Computed values

bare (0001) surface of α-Al2O3, reaction Al* + TiCl4(g) → [1 Ti in Al's place, with 1 Cl adsorbed]* + AlCl3(g) at a top Al atom (originally bonded to 3 O), 1.37 nm² cell
functional: ωB97M-V//r²SCAN+rVV10
remark: not checked against measurements
reaction energy for the conversion step: -0.87 eV

clean w-ZnO(10-10), reaction Zn* + SiF4(g) → [1 Si in Zn's place, with 2 F adsorbed]* + ZnF2(g) at a top Zn atom (originally bonded to 3 O), 1.34 nm² cell
functional: ωB97M-V//r²SCAN+rVV10
remark: not checked against measurements
reaction energy for the conversion step: 0.43 eV

bare (0001) surface of hexagonal La2O3, reaction La* + SiBr4(g) → [1 Si in La's place, with 1 Br adsorbed]* + LaBr3(g) at a top La atom (originally bonded to 6 O), 1.20 nm² cell
functional: RPBE//r²SCAN+rVV10
remark: not checked against measurements
reaction energy for the conversion step: -1.66 eV

clean (100) surface of CaO, reaction Ca* + TiCl4(g) → [1 Ti in Ca's place, with 2 Cl adsorbed]* + CaCl2(g) at a top Ca atom (originally bonded to 5 O), 1.37 nm² cell
functional: rev-vdW-DF2//r²SCAN+rVV10
remark: not checked against measurements
reaction energy for the conversion step: -1.81 eV

pristine β-Ga2O3(010), reaction Ga* + BBr3(g) → [1 B in Ga's place]* + GaBr3(g) at a top Ga atom (originally bonded to 3 O), 1.37 nm² cell
functional: rev-vdW-DF2//r²SCAN+rVV10
remark: not checked against measurements; the surface is metastable, as it has a lower form
reaction energy for the conversion step: -3.09 eV

pristine amorphous HfO2 surface, reaction Hf* + NbCl5(g) → [1 Nb in Hf's place, with 1 Cl adsorbed]* + HfCl4(g) at a top Hf atom (originally bonded to 5 O), 1.19 nm² cell
functional: ωB97M-V//r²SCAN+rVV10
remark: not checked against measurements; one patch of a glass that a learned potential made
reaction energy for the conversion step: -1.54 eV

bare (110) surface of rutile TiO2, reaction Ti* + HfCl4(g) → [1 Hf in Ti's place]* + TiCl4(g) at a top Ti atom (originally bonded to 5 O), 1.15 nm² cell
functional: HSE06-D3(BJ)//r²SCAN+rVV10
remark: not checked against measurements; sensitive to the slab's thickness
reaction energy for the conversion step: 0.04 eV